According to r2SCAN meta-GGA, Al-site Zn in zinc-blende AlAs (q = -1) (remark: such values missed their lab check, which had only other elements; one k-point can split like atoms by about 0.3 eV) has an Al 2p binding-energy shift from the defect-free crystal in the initial-state approximation (average of 12 atoms 4.0 Å from the defect center) of -0.37 eV. At the r2SCAN meta-GGA level, Al-site Ge complexed with Al-site Si in wurtzite AlN (q = -2) (remark: such values missed their lab check, which had only other elements) shows an Al 2p initial-state CLS (binding-energy scale, perfect-crystal reference) of one atom at a distance of 3.8 Å from the defect centre of -1.02 eV, an Al 2p initial-state CLS (binding-energy scale, perfect-crystal reference) of one atom at a distance of 3.9 Å from the defect centre of -1.04 eV, an Al 2p binding-energy shift from the defect-free crystal in the initial-state approximation (average of 2 atoms 4.2 Å from the defect center) of -0.35 eV, an Al 2p binding-energy shift from the defect-free crystal in the initial-state approximation (average of 2 atoms 4.4 Å from the defect center) of -0.96 eV and an Al 2p initial-state CLS (binding-energy scale, perfect-crystal reference) of one atom at a distance of 4.6 Å from the defect centre of -0.52 eV. According to r2SCAN meta-GGA, Al-site Hf complexed with Al-site Y in sapphire (Al2O3) (q = -1) (remark: such values missed their lab check, which had only other elements) has an Al 2p initial-state CLS (binding-energy scale, perfect-crystal reference) of one atom at a distance of 2.3 Å from the defect centre of -1.00 eV, an Al 2p initial-state CLS (binding-energy scale, perfect-crystal reference) of one atom at a distance of 2.4 Å from the defect centre of -0.30 eV and an Al 2p initial-state CLS (binding-energy scale, perfect-crystal reference) of one atom at a distance of 2.6 Å from the defect centre of -0.40 eV.